DFT results

Calculations on rubidium thallium sulfide (RbTlS5) (space group Cm) with DFT-LDA yield a volume of 24.7 Å³ per atom.
Calculations on Ge3C (space group R3m) (uniaxially strained by -2.25% along [11-20]) with GFN1-xTB (tight binding) yield a volume of 18.6 Å³ per atom.